First-principles data

r2SCAN meta-GGA predicts that a Ga atom (neighbours O at 1.89, 1.89, 1.91, 2.00 and 2.07 Å; nearest metal Ga at 3.08 Å; 2.56 Å from the defect) at interstitial H (charge +1; as a hydroxyl; nearest metals Ga at 2.3 Å, Ga at 2.5 Å, Ga at 2.6 Å, In at 2.8 Å and In at 2.9 Å) in amorphous In-Ga mixed oxide with a molar In-to-Ga ratio of 1:2 (remark: such values missed their lab check; a learned potential made the glass) has a NQCC C_Q for Ga-71 of 34.1 MHz and an electric field gradient asymmetry parameter of 0.34.

RPBE//rev-vdW-DF2 gives the reaction Al(EtCp)I2* → AlI2* + (EtCp)* on Al/Ir-terminated IrAl(110) (remark: further bonds break past the saddle) a TS energy vs. gas-phase reactant of -0.85 eV.

rev-vdW-DF2 gives the reaction W(CH3C(CH2)(CH3)N)((CH3)3CN)(N(CH3)2)2* → W((CH3)3CN)(N(CH3)2)2* + CH3C(CH2)(CH3)N* on W(110) (remark: this method missed its lab check; the barrier may be far too high, as the top wasn't joined to the reactant; no saddle, as the path falls straight to the products) an E_max(proposed path) − E(adsorbed reactant) of 0.70 eV.

HSE06 hybrid DFT predicts that interstitial H near the interface of amorphous Al2O3 on amorphous Si3N4 (2.4 Å into the amorphous Si3N4 from interface 2, bonded to 1 N at charge +1, bonded to 1 Si at charge -1) (remark: one site in one model; shallow levels aren't counted; its depth differs with its charge) has an equilibrium trap charge state with EF at Ev of a-Si3N4 of 1 e and a stable charge q with the Fermi energy at the amorphous Si3N4 conduction-band edge of -1 e.

r2SCAN meta-GGA predicts that a Zn atom (bonded to 5 O; 3.68 Å from the defect) at an O vacancy holding one H (charge +1; as H on metal; the missing O was bonded to 1 Ga and 2 Zn; nearest metals Zn at 1.8 Å, Ga at 1.8 Å, Ga at 2.8 Å, Zn at 2.9 Å and Zn at 3.4 Å) in a-InGaZnO (In:Ga:Zn = 1:3:6) (remark: not checked against measurements; a learned potential made the glass; without the cell's charged background, about 0.2 eV higher per unit of positive charge; with the core hole its sign may differ) has an initial-state ΔBE(Zn 1s) vs. the Zn mean in the defect-free film of 0.32 eV and an initial-state chemical shift of the Zn 1s XPS binding energy from the same atom's defect-free value of 0.05 eV.

r2SCAN meta-GGA predicts that the •Si≡O3 defect near the interface of SiO2 on Si-strained Si0.5Ge0.5(001) (3.6 Å into the amorphous SiO2 from interface 2, total charge 0, reaction: Si• + HF → Si-F + H) (remark: one path at one site in one model; not checked against measurements) has a ΔE_rxn (separated reactants → separated products) of -1.05 eV.

HSE06 hybrid DFT gives polar orthorhombic (Pca21) Hf0.75Zr0.25O2 with Mg on 6.25% of the cation sites and compensating vacancies on 3.12% of the O sites (stress-free, one quasi-random Hf23Zr7Mg2O62 cell, single domain, axis 1 the long one and 3 along the polarization as counted from fluorite) (remark: not checked against measurements) an elastic stiffness coefficient c44 (Voigt notation) of 81 GPa, an elastic stiffness coefficient c55 (Voigt notation) of 77 GPa and an elastic stiffness coefficient c66 (Voigt notation) of 106 GPa.

LAK on r2SCAN geometries gives an O atom (bonded to 1 In and 2 Ga; 3.14 Å from the defect) at an O vacancy (charge 0; the missing O was bonded to 1 In and 2 Ga; nearest metals Ga at 1.3 Å, Ga at 1.4 Å, In at 2.6 Å, Ga at 3.3 Å and In at 3.7 Å) in amorphous In-Ga oxide (In:Ga = 1:5) (remark: such values missed their lab check; a learned potential made the glass) a ¹⁷O C_Q of 3.89 MHz.

r2SCAN+rVV10 predicts that a shorted capacitor of polar (Pca21) Hf0.5Zr0.5O2 (001) between W(110) electrodes (8 cation planes thick, ordered alloy, bcc W strained to fit the film, abrupt single-domain model, polarization counted from cubic fluorite, with Sc in place of all the outermost cations and 1/2 O removed for each outermost cation at its top interface, polarized away from the top interface, planes counted from the interface that the polarization points away from) (remark: not checked against measurements) has an average cation Bader charge in cation layer 7 of 2.67 e and an average cation Bader charge in cation layer 8 of 2.31 e.

LAK on r2SCAN geometries gives an O atom (bonded to 2 In, 1 Ga and 1 Zn; 4.00 Å from the defect) at interstitial H (charge -1; as H on metal; nearest metals In at 1.9 Å, In at 2.0 Å, Zn at 2.7 Å, Ga at 2.9 Å and In at 3.4 Å) in a-InGaZnO (In:Ga:Zn = 3:1:1) (remark: such values missed their lab check; a learned potential made the glass; usually not the lowest form at this charge) a ¹⁷O C_Q of 2.50 MHz.

r2SCAN ΔSCF on r2SCAN+rVV10 geometries gives an O atom (bonded to Si and Ge of the surface) of reacted RuO4 (split into O2Ru (on Ge and Si), O (on Si) and O (on Ge and Si)) on Si0.5Ge0.5(100), with OH on each dimer's Si and H on its Ge, on alternate sides of the row (coverage 0.82 per nm²) (remark: its lab check passed, but had no case like this; one random arrangement of the alloy; other products may be lower) an O 1s BE (vs. E_vac of the adsorbate-free surface, one-point calibration to experiment) of 534.94 eV.

DFT (PBEsol) predicts that a 3-atom In cluster on CH3-terminated Si(111), with one CH3 per top-layer Si atom (unreacted with the surface) (remark: the same calculation in r2SCAN+rVV10 missed its lab check) has a heaped or upright form energy, taken relative to the flat-lying form of -0.01 eV.